Pca2_1 Hf₀.₅Zr₀.₅O₂ (111) slab in vacuum (3 cation layers), c-axis polarization, alternating hafnium and zirconium planes, uptake of 4 H₂O per face, negative face gaining 1 H⁺ from the positive face, both per 45 Å² cell by r²SCAN+rVV10 (remark: not checked against measurements) → surface stress along the cell's 7.14 Å edge (positive if tensile) 0.78 N/m